Computed values

compound & space group & case & method & remark & result \\
\hline
pseudomorphic Ru overlayer on Ag(111) & - & 1 monolayer & r2SCAN+rVV10 & - & workfunction 5.15 eV; shortest interfacial bond length to substrate Ag 2.82 Å; mean Bader charge per first-layer atom -0.01 e; absolute Hirshfeld spin moment per atom of the top layer 1.76 Bohr magnetons; surface d-band center vs. E$_{F}$, top layer -0.97 eV \\
GeH$_{4}$ on unpassivated, bare Rh(111) & - & coverage 1.01 per nm², reacted: split into GeH (on Rh) and 3 × H (on Rh), 3 Ge-H bonds opened & vdW-DF2 & - & length of the shortest adsorbate-to-surface Ge-Rh bond 2.45 Å \\
Cl atom adsorbed on the surface of a freestanding 1T-SnSe$_{2}$ monolayer & - & - & r2SCAN+rVV10 & not checked against measurements & E^f[D^0] with Cl$_{2}$(g) as the reservoir 0.24 eV \\
interstitial O in amorphous In-Ga-Zn-O with an In:Ga:Zn atomic ratio of 2:1:3 & - & electron chemical potential at the CBM, ½O$_{2}$ as the reservoir & HISS & a learned potential made the glass; not checked against measurements, and a related check on crystals missed & standard deviation of the formation energy over sites, charge state 0 0.26 eV; standard deviation of the formation energy over sites, charge state -2 0.45 eV \\
amorphous Si4O5N2 & - & one CH4 molecule, at one cell's bottleneck, in a ring of 6 Si, 3 N and 3 O atoms, centred 1.97 Å from the nearest atom of the undisturbed glass, closest contact H to O 1.89 Å & r2SCAN+rVV10 & not checked against measurements; a learned potential made the glass & activation energy of permeability (peak of the lowest-barrier path across the glass, gas-phase reference) 2.32 eV; diffusion energy barrier ΔE$_{diff}$ (top of the easiest pathway through the glass, with the lowest-energy site as zero) 2.64 eV; zero-point contribution to the permeation barrier 0.17 eV \\
GaInZnO$_{4}$ & R3m & arsenic incorporated on the gallium sublattice (AsGa), ordered approximant, 1e20 defects/cc, each with charge +2, excl. free-carrier scattering, directional avg. & PBEsol (partly with r2SCAN force constants) + T-matrix and Boltzmann transport & the same calculation in r2SCAN missed its lab check on dopants that give free carriers; the defect's scattering is probably a little low; the real, disordered material conducts heat much less well; probably a little high, from the phonon mesh & relative lowering of the 300 K lattice thermal conductivity 9.6 %; 1/κ$_{defective}$ − 1/κ$_{pristine}$ at 300 K 4.6 m K/kW \\
OH-terminated amorphous TiO$_{2}$ (4.1 OH nm⁻²) & - & reaction Ti(NMe2)4 → Ti(NMe2)3* + NMe2* (Ti(NMe2)4 = tetrakis(dimethylamido)titanium), in-plane cell area 1.46 nm² & optB88-vdW//r2SCAN+rVV10 & r2SCAN+rVV10 missed its lab check on barriers; a higher saddle may lie on the way; one patch of a glass that a learned potential made & activation barrier from the adsorbed state 0.07 eV; saddle-point energy relative to the isolated reactants -1.78 eV \\
a-Si$_{2}$N$_{2}$O with NH$_{2}$, OH and NH surface densities of 1.7, 3.4 and 3.4 nm⁻² & - & Si2H6 adsorbed, 1.18 nm² slab cell, gas phase at 10 Pa & transition-state theory on rev-vdW-DF2//r2SCAN+rVV10 & not checked against measurements; one patch of a glass that a learned potential made; the slab has a lower form & log10 of the equilibrium fractional coverage by the intact molecule at 250 °C, ignoring reactions -8.3 \\
TiI2 adsorbed on Si-terminated C49-TiSi2(021) (axes a < c < b) & - & - & r2SCAN+rVV10//rev-vdW-DF2 & the same calculation in rev-vdW-DF2 missed its lab check & E$_{form}$ (ref. Ti(s), HI(g), H$_{2}$(g)) -4.38 eV \\
Mo$_{2}$N & I4$_{1}$/amd & aluminum diffusing by the vacancy mechanism, Mo-site substitutional–vacancy pair, vacancy also on the Mo site & optB86b-vdW on r2SCAN geometries & not checked against measurements; the host's order may not be its lowest; the perfect host can distort, which makes this less sure; may not be converged with the cell's size & vacancy–solute binding energy, positive for attraction 0.00 eV \\
substitutional F on the O site in amorphous In-Ga-O (In:Ga = 1:2) & - & - & HSE06 hybrid DFT & a learned potential made the glass; not checked against measurements & standard deviation σ of the site-resolved reaction energies for filling oxygen vacancies of charge 0 from ½F$_{2}$ to give defects of charge +1 with the Fermi level at the bottom of the conduction band 0.50 eV; standard deviation σ of the site-resolved reaction energies for filling oxygen vacancies of charge +2 from ½F$_{2}$ to give defects of charge +1 with the Fermi level at the bottom of the conduction band 0.67 eV \\
4H-SiC & - & chromium incorporated on the silicon sublattice (CrSi), 4H polytype, charge 0, spin 1, on the quasi-cubic site of Si, about C3v symmetry, nucleus: Si with 4 C at 1.88 to 1.89 Å, 5.07 Å from the atom with the most spin & DD-PBE0 on HSE06 geometries & the isotropic part lacks core polarization & ²⁹Si isotropic hyperfine coupling constant 0.87 MHz; anisotropic part b of the silicon-29 hyperfine interaction (where A∥ = a + 2b) -0.08 MHz \\
one lead atom on a free-standing graphene sheet with a double-vacancy defect & - & relaxed adsorption geometry & r2SCAN+rVV10 & - & q$_{Bader}$(Pb) 0.85 e; Hirshfeld-partitioned spin magnetization on Pb 0.00 Bohr magnetons; net spin moment 0 Bohr magnetons; nearest-neighbor Pb–C distance 2.53 Å \\
amorphous SiO2 with 4.1 OH per nm² & - & H2 adsorbed on a full inhibitor layer of acetic acid (bound by AcOH + OH* → C2H3O2* + H2O; 3.4 per nm²), 1.45 nm² cell, gas at 10 Pa & transition-state theory on HSE06-D3(BJ)//r2SCAN+rVV10 & r2SCAN+rVV10 missed its lab check on layers' densities and losses; one patch of a glass that a learned potential made; the slab has a lower form & log10 of the equilibrium fractional coverage by the intact molecule at 250 °C, ignoring reactions -7.4 \\
Ca-doped wurtzite ZnS with Ca on 16.7% of cation sites & - & fully relaxed, single Zn$_{40}$Ca$_{8}$S$_{48}$ SQS & HSE06 hybrid DFT & this method missed its lab check & theoretical E$_{g}$ (counting any defect levels) 3.36 eV \\
SiClF$_{3}$ adsorbed on Si-terminated t-MoSi$_{2}$(112) & - & - & rev-vdW-DF2 & - & length of the F–Si bond in the adsorbed state 1.58 Å; length of the Si–Cl bond in the adsorbed state 2.01 Å \\
AlTi & P4/mmm & Ti lattice sites left vacant at random, defect-to-lattice-site ratio 11.8:100, corresponding to 24% of the titanium positions & r2SCAN on PBEsol geometries & the lattice partly rebuilt itself on relaxing; a cell changed shape, which a film might not allow; not fully relaxed & DOS at E$_{F}$ 0.69 states/(eV atom) \\
H-passivated Si(111) & - & reaction SiCl4(g) + H* → SiCl3* + HCl(g) (exchange with a surface group; the two bonds swap partners) at a surface Si atom, A$_{cell}$ = 1.15 nm² & transition-state theory on rev-vdW-DF2//r2SCAN+rVV10 & not checked against measurements & log10 of the reaction rate per free site (s⁻¹) from the gas phase at 1 Torr and 400 °C -13.4; log10 of the reaction rate per free site (s⁻¹) from the gas phase at 1 Torr and 600 °C -9.6; log10 of the reaction rate per free site (s⁻¹) from the gas phase at 1 Torr and 800 °C -7.2; log10 of the reaction rate per free site (s⁻¹) from the gas phase at 1 Torr and 1000 °C -5.5; lg(k/s⁻¹) for passage over the barrier from the adsorbed state at 400 °C -4.6; lg(k/s⁻¹) for passage over the barrier from the adsorbed state at 600 °C -0.5 \\
pristine ruthenium (0001) substrate & - & Cl atom (bonded to 3 Ru of the surface) of the adsorbed product of the step MoOCl4 → MoOCl3* + Cl*, surface concentration Γ = 0.99 nm⁻² & RPBE ΔSCF on r2SCAN+rVV10 geometries & its lab check passed, but had no case like this; the product may have lower forms & Cl 2p3/2 core-level binding energy (CLBE, Fermi-level reference, aligned to one measured peak) 198.88 eV \\
beta-Si$_{3}$N$_{4}$ & - & antimony incorporated on the silicon sublattice (SbSi), charge 0, spin 1/2, about Cs symmetry, nucleus: N with 2 Si at 1.70 to 1.71 Å and 1 Sb at 1.99 Å, 1.99 Å from the atom with the most spin & HSE06 hybrid DFT & this charge is never the stable one & PAW-sphere p spin population of the atom 0.045 electrons \\
[Ge(OH)(H$_{2}$O)$_{3}$]⁺ dissolved in water & - & disphenoidal geometry, multiplicity 1 & B3LYP-D4/C-PCM with no outer waters & - & O–H bond length for the most positively charged H 0.974 Å; ZPVE 223.6 kJ/mol; CN_Ge 4 \\
OH-terminated amorphous HfO$_{2}$ (6.7 OH nm⁻²) & - & reaction O-[C4H12NSi]* + Ru(EtCp)2 → O-Ru(EtCp)* + [C4H12NSi]EtCp (Ru(EtCp)2 = bis(ethylcyclopentadienyl)ruthenium) at a full inhibitor layer of bis(dimethylamino)dimethylsilane (bound by SiMe2(NMe2)2 + H* → SiC4H12N* + C2H7N; 1.7 per nm²), in-plane cell area 1.19 nm² & rev-vdW-DF2//r2SCAN+rVV10 & not checked against measurements; from a constrained structure, not a true saddle; one patch of a glass that a learned potential made & saddle-point energy relative to the isolated reactants 4.48 eV; activation barrier from the adsorbed state 5.16 eV \\
gas-phase reaction Te(OMe)2 → Te(OMe) + OMe & - & - & a collision-limit estimate on CCSD(T)//PBE0-D3(BJ) & not checked against measurements & upper-bound log10 k(p→∞) at 200 °C, with k in s⁻¹ -7.6; upper-bound log10 k(p→∞) at 300 °C, with k in s⁻¹ -3.0; upper-bound log10 k(p→∞) at 400 °C, with k in s⁻¹ 0.2 \\
β-Ga$_{2}$O$_{3}$(010) slab in vacuum (10 cation layers, bulk space group C2/m) & - & Miller indices referred to a 12.2 × 3.0 × 5.8 Å cell, under -2% biaxial strain, clean surfaces & r2SCAN+rVV10 & this method missed its lab check & interlayer relaxation between cation layers 1 and 2 relative to the bulk (numbered from the surface, averaged over both faces) 14.6 %; interlayer relaxation between cation layers 2 and 3 relative to the bulk (numbered from the surface, averaged over both faces) -4.8 %; interlayer relaxation between cation layers 3 and 4 relative to the bulk (numbered from the surface, averaged over both faces) 3.2 %; interlayer relaxation between cation layers 4 and 5 relative to the bulk (numbered from the surface, averaged over both faces) -1.3 %; interlayer relaxation between cation layers 5 and 6 relative to the bulk (numbered from the surface, averaged over both faces) 1.3 % \\